Calculated properties

r2SCAN run on tetragonal MoZn₄In₈Sn₃P₁₆(1 0 1) slab [P4̄m2, No. 115] (remark: may be polar) finished: surface energy γ = 0.84 J m⁻²
r2SCAN run on Ru2TiSi [Fm-3m], (100) surface finished: surface energy γ = 3.09 J m⁻²
r2SCAN run on tetragonal Ta₅Cr₂C₅(0 0 1) slab [I4/mmm, No. 139], no spin finished: surface energy γ = 1.69 J m⁻²
r²SCAN+rVV10 run on α-HgI₂(1 1 3) slab finished: surface energy γ = 0.22 J m⁻²
r2SCAN run on Co3BeAl2 [P-3m1], (10-12) surface, no spin finished: surface energy γ = 2.69 J m⁻²
r²SCAN+rVV10 run on trigonal TiSnS₂(0001) slab [P3̄m1, No. 164] finished: surface energy γ = 0.21 J m⁻²
r2SCAN run on hexagonal BaPd₅(112̄1) slab [P6/mmm, No. 191] finished: surface energy γ = 1.24 J m⁻²
r2SCAN run on trigonal CsNb₁₂C₈Se₈(0001) slab [P3̄m1, No. 164] finished: surface energy γ = 0.18 J m⁻²
r2SCAN run on hexagonal RuTa₄N₃(101̄0) slab [P6̄m2, No. 187] finished: surface energy γ = 2.63 J m⁻²
PBEsol run on Ti5Ge4 [Pnma], (121) surface finished: surface energy γ = 1.97 J m⁻²
r²SCAN+rVV10 run on HgSiI2 [Pmma], (102) surface (remark: perhaps lowered by a distortion) finished: surface energy γ = 0.11 J m⁻²
r2SCAN run on orthorhombic V₅B₆(1 1 1) slab [Cmmm, No. 65] finished: surface energy γ = 3.34 J m⁻²
r2SCAN run on monoclinic NaLaMgTeO₆(0 1 0) slab [Pc, No. 7] finished: surface energy γ = 1.27 J m⁻²
r2SCAN run on Hf₂AlC MAX phase(0001) slab [P6₃/mmc, No. 194] finished: surface energy γ = 2.07 J m⁻²
r²SCAN+rVV10 run on hexagonal Na₃As(101̄0) slab [P6₃/mmc, No. 194] finished: surface energy γ = 0.40 J m⁻²
r2SCAN run on hexagonal AgPb₄V₃O₁₂(101̄1) slab [P6₃, No. 173] finished: surface energy γ = 0.39 J m⁻²
r2SCAN run on tetragonal LiBe₂BO₄(1 0 2) slab [I4̄2m, No. 121] finished: surface energy γ = 1.30 J m⁻²
r2SCAN run on tetragonal Mo₅Ge₃(1 0 1) slab [I4/mcm, No. 140] finished: surface energy γ = 1.83 J m⁻²
r2SCAN run on trigonal Zr₂CS₂(0001) slab [P3̄m1, No. 164] finished: surface energy γ = 0.04 J m⁻²
r2SCAN run on monoclinic Sr₃Hf₂Ta₂N₈(0 0 1) slab [C2/m, No. 12] finished: surface energy γ = 1.17 J m⁻²
r2SCAN run on orthorhombic SmScS₃(1 0 1) slab [Pnma, No. 62] finished: surface energy γ = 0.78 J m⁻²
PBEsol run on monoclinic CeCoGa(1 0 0) slab [C2/m, No. 12], no spin finished: surface energy γ = 1.19 J m⁻²
r2SCAN run on rhombohedral Ba₂BiTaO₆(101̄1) slab [R3̄, No. 148] finished: surface energy γ = 0.67 J m⁻²
r2SCAN run on Pt2B [P63/mmc], (20-21) surface finished: surface energy γ = 1.26 J m⁻²